Simulation summary

Formula	Space group	Theory	Result
tetragonal SnSrTe2	P4/mmm	r²SCAN+rVV10	band centre from the valence band top (filled shells, Te 5p) -2.33 eV
triclinic silver gallium germanium sulfide (AgGaGeS4)	P1	r²SCAN	band centre from the valence band top (filled shells, Ge 4s) -10.33 eV; electrons per atom (filled shells, Ge 4p) 2.2; electrons per atom (filled shells, S 3p) 4.6; band centre from the valence band top (filled shells, S 3p) -2.88 eV
orthorhombic PuSI	Pmmn	r²SCAN+rVV10	band centre from the valence band top (filled shells, I 5p) -2.70 eV
tetragonal NpBaKS4	I4mm	r²SCAN+rVV10	band centre from the valence band top (filled shells, Np 5f) -1.26 eV; electrons per atom (filled shells, S 3p) 4.7; band centre from the valence band top (filled shells, S 3p) -2.04 eV
monoclinic ZnPaBaP3	P21/m	r²SCAN+rVV10	band centre from the valence band top (filled shells, Zn 3d) -6.70 eV; electrons per atom (filled shells, P 3p) 4.1; band centre from the valence band top (filled shells, P 3p) -1.57 eV
tetradymite (Bi2Te2S)	-	r²SCAN+rVV10	band centre from the valence band top (filled shells, Te 5p) -2.18 eV; electrons per atom (filled shells, S 3p) 4.7; band centre from the valence band top (filled shells, S 3p) -2.73 eV
monoclinic SnPuCuS3	P21/m	r²SCAN	band centre from the valence band top (filled shells, Sn 5s) -5.91 eV; electrons per atom (filled shells, Sn 5p) 1.6; electrons per atom (filled shells, S 3p) 4.6; band centre from the valence band top (filled shells, S 3p) -3.54 eV
orthorhombic PdK2P2S6	Pnma	r²SCAN+rVV10	band centre from the valence band top (filled shells, S 3p) -2.67 eV
triclinic Ag5AsSe4	P1	r²SCAN+rVV10	band centre from the valence band top (filled shells, Se 4p) -3.13 eV
orthorhombic CuGd2CsS4	Cmcm	r²SCAN+rVV10	band centre from the valence band top (filled shells, Cu 3d) -1.78 eV; electrons per atom (filled shells, S 3p) 4.8; band centre from the valence band top (filled shells, S 3p) -2.85 eV
CePtBr6	C2/m	r²SCAN+rVV10	band centre from the valence band top (filled shells, Br 4p) -2.37 eV
monoclinic HgTlBr3	P21/m	r²SCAN+rVV10	band centre from the valence band top (filled shells, Br 4p) -1.67 eV